| Formula | Case | Method | Remark | Result |
|---|---|---|---|---|
| gas-phase reaction Ga(NEt2) → Ga(NHEt) + C2H4 | - | r²SCAN-D4//PBE0-D3(BJ) | not checked against measurements | ΔrH(298 K) 86.4 kJ/mol |
| the gas-phase reaction Ir(thd)(chd) + NH3 → Ir(NH2)(chd) + Hthd | chd: 1,3-cyclohexadiene, thd: 2,2,6,6-tetramethyl-3,5-heptanedionato | r²SCAN-D4//PBE0-D3(BJ) | not checked against measurements | ΔrH(298 K) 99.5 kJ/mol |
| gas-phase reaction Al(C2H5)3 → Al(C2H5) + CH3CH2CH2CH3 | - | ωB97M(2)//PBE0-D3(BJ) | not checked against measurements | heat of reaction, ΔH, at 298 K 114.4 kJ/mol |
| the gas-phase reaction ZrCl4 + H2O → ZrCl3(OH) + HCl | - | PBE0-D3(BJ) | not checked against measurements | ΔrH(298 K) 16.9 kJ/mol; ΔS of reaction at T = 298 K and p = 1 bar 16 J/(mol K) |
| the gas-phase reaction SiMe2(NMe2)2 + HF → SiMeF(NMe2)2 + CH4 | - | ωB97M-V//PBE0-D3(BJ) | - | ΔrH(298 K) -165.2 kJ/mol; Gibbs energy change on reaction at 298 K and 1 bar -166 kJ/mol; Gibbs energy change on reaction at 500 K and 1 bar -166 kJ/mol; Gibbs energy change on reaction at 700 K and 1 bar -165 kJ/mol |
| the gas-phase reaction Y(MeCp)3 + HF → Y(MeCp)2F + MeCpH | - | ωB97M(2)//PBE0-D3(BJ) | not checked against measurements | ΔrH(298 K) -41.7 kJ/mol |
| gas-phase reaction Hf(CH3O)3Cp + SiH(OSiH3)3 → Hf(Si(OSiH3)3)(CH3O)2Cp + CH3OH | second reactant: a molecular model of a hydride; surface modeled: silica | r²SCAN-D4//ωB97X-D3(BJ) | not checked against measurements | reaction enthalpy ΔHr (298 K) 151.5 kJ/mol |
| exchange reaction PtF6(g) + AlH(CH3)2(g) → PtHF5(g) + Al(CH3)2F(g) | - | PW6B95-D3(BJ)//ωB97X-D3(BJ) | not checked against measurements; a species has a lower, rearranged form; strong spin-orbit coupling is left out | reaction enthalpy ΔHr (298 K) -297.5 kJ/mol |
| gas-phase reaction Si(CH3)3(NHSi(CH3)3) + SiF(OH)(OSiH3)2 → Si(CH3)3(OSiF(OSiH3)2) + Si(CH3)3(NH2) | second reactant: a molecular model of a silanol beside a fluoride; surface modeled: silica | PBE0-D3(BJ)//ωB97X-D3(BJ) | not checked against measurements | reaction enthalpy ΔHr (298 K) -57.9 kJ/mol |
| gas-phase reaction MoCl5 + Si(CH3)(OSiH3)3 → Mo(CH3)Cl4 + SiCl(OSiH3)3 | second reactant: a molecular model of a methyl; surface modeled: a low-k organosilicate | ωB97M-V//ωB97X-D3(BJ) | not checked against measurements | reaction enthalpy ΔHr (298 K) -17.2 kJ/mol; reaction free energy ΔG at 100 °C and 1 bar -28.1 kJ/mol; reaction free energy ΔG at 200 °C and 1 bar -30.1 kJ/mol; reaction free energy ΔG at 300 °C and 1 bar -32.1 kJ/mol; reaction free energy ΔG at 400 °C and 1 bar -33.9 kJ/mol |
| gas-phase reaction HfCp2Cl2 + Si(NH2)4 → Hf(NHSi(NH2)3)CpCl2 + CpH | second reactant: a molecular model of an amino group; surface modeled: silicon nitride | PW6B95-D3(BJ)//ωB97X-D3(BJ) | not checked against measurements; the new group bends back onto the metal, which a surface may not allow | reaction enthalpy ΔHr (298 K) 14.5 kJ/mol |
| gas-phase reaction CHCCHCCCHCHO → CHCCHCCCH + HCO | - | r²SCAN+rVV10//PBE0-D3(BJ) | not checked against measurements | heat of reaction, ΔH, at 298 K 325.1 kJ/mol |
| gas-phase reaction AlH2(OEt) → AlH2(OH) + C2H4 | - | PBE0-D3(BJ) | not checked against measurements | ΔrH(298 K) 65.0 kJ/mol; ΔS of reaction at T = 298 K and p = 1 bar 143 J/(mol K) |
| gas-phase reaction MoHF3 → MoF2 + HF | - | ωB97M(2)//PBE0-D3(BJ) | not checked against measurements | ΔrH(298 K) 206.9 kJ/mol |
| gas-phase reaction AlH2(N(CH3)2) → AlH2(CH3NCH2) + H | - | rev-vdW-DF2//PBE0-D3(BJ) | not checked against measurements | heat of reaction, ΔH, at 298 K 366.1 kJ/mol |
| the gas-phase reaction [CH3][N]1[SiH]2[N]([CH3])[C]12[CH3] → [CH3][N]1[SiH]2[N][C]12[CH3] + CH3 | - | CCSD(T)//PBE0-D3(BJ) | - | heat of reaction, ΔH, at 298 K 272.7 kJ/mol |
| the gas-phase reaction Al(iPr-amd)(CH3)2 → Al(iPr-amd)(CH3) + CH3 | iPr-amd: N,N'-diisopropylacetamidinate | RPBE//PBE0-D3(BJ) | not checked against measurements | heat of reaction, ΔH, at 298 K 312.7 kJ/mol |
| gas-phase reaction In(OiPr) → In(OH) + propene | - | CCSD(T)//PBE0-D3(BJ) | not checked against measurements | ΔrH(298 K) 55.3 kJ/mol |
| gas-phase reaction AlH(CH3)F → AlHF + CH3 | - | ωB97M(2)//PBE0-D3(BJ) | not checked against measurements | heat of reaction, ΔH, at 298 K 353.0 kJ/mol |
| gas-phase reaction AlClF2 → AlF2 + Cl | - | ωB97M(2)//PBE0-D3(BJ) | not checked against measurements | heat of reaction, ΔH, at 298 K 477.9 kJ/mol |
| RhCl(CO) + Si2H6 → Rh(SiH3)2Cl(CO) (gas phase, oxidative addition) | - | PW6B95-D3(BJ)//ωB97X-D3(BJ) | the same calculation in ωB97M-V missed its lab check on transition metals' reaction enthalpies | reaction enthalpy ΔHr (298 K) -235.0 kJ/mol |
| the gas-phase reaction EtCpH → cyclo[C(CHCH3)CHCHCHCH] + H2 | EtCpH: 1-ethylcyclopentadiene | rev-vdW-DF2//PBE0-D3(BJ) | not checked against measurements | heat of reaction, ΔH, at 298 K 86.6 kJ/mol |
| gas-phase addition of HCl to MoOF4 to form Mo(OH)ClF4 | - | PW6B95-D3(BJ)//ωB97X-D3(BJ) | not checked against measurements | reaction enthalpy ΔHr (298 K) 55.9 kJ/mol |
| gas-phase silylation reaction Nb(CH3)3Cl2 + Si2H6 → Nb(SiH3)(CH3)3Cl + SiH3Cl | - | PBE0-D3(BJ)//ωB97X-D3(BJ) | not checked against measurements | reaction enthalpy ΔHr (298 K) 70.6 kJ/mol |